Simulation summary

O vacancy occupied by two H in amorphous In-Ga-Zn oxide with In:Ga:Zn = 1:1:2, site average
functional: HISS
remark: a learned potential made the glass; not checked against measurements
transition level below conduction band (+2/0): 0.03 eV
transition level below conduction band (+2/0, after any downhill hop at each charge): 0.06 eV

self-trapped holes (a peroxide at charge +2) in amorphous In-Ga-Zn oxide (In:Ga:Zn = 2:1:3), on atoms within a few Å of an O site at the top of the valence band, originally bonded to Zn at 1.89 Å, Zn at 1.92 Å, Zn at 1.96 Å, In at 2.11 Å
functional: r²SCAN
remark: a learned potential made the glass; not checked against measurements, and a related check on crystals missed; a single hole may be bound too weakly; one site in one model
transition level below conduction band (+2/+1): 1.00 eV
transition level above valence band (+2/+1): 0.13 eV